{"compound": "Ba-Ag-Ni-Al compound BaAgNiAl5", "space_group": "Imm2, #44", "method": "PET-OMat-S (machine-learned potential)", "wavenumber of the lowest-lying optical phonon at the Brillouin zone centre (negative if imaginary) [cm⁻¹]": 75.33}
{"compound": "Ga8Te5Se3", "space_group": "Pm", "system": "Pm order with 53% unlike pairs", "method": "AK13", "computed band gap [eV]": 1.4}
{"compound": "Ir-Ni compound Ir5Ni", "space_group": "Cmmm, #65", "method": "HSE06", "computed band gap [eV]": 0.0}
{"compound": "tantalum nickel silicide TaNi6Si", "space_group": "P4/mmm, #123", "method": "r2SCAN", "volume per atom [Å3/atom]": 11}
{"compound": "Cs3Rb2CuBiSb", "space_group": "R3m, #160", "system": "at 6 GPa", "method": "HSE06", "computed band gap [eV]": 1.7}
{"compound": "Pd-Co-Pt-Ni compound Pd3CoPtNi7", "space_group": "Pmm2, #25", "method": "r2SCAN", "computed band gap [eV]": 0.0}
{"compound": "K2CP2", "space_group": "C2/m, #12", "method": "PBEsol", "directionally averaged hole effective mass (harmonic mean) [m_e]": 1.233}
{"compound": "GdYP2", "space_group": "R-3m", "method": "r2SCAN", "magnetic moment per atom [μ_B/atom]": 1.7}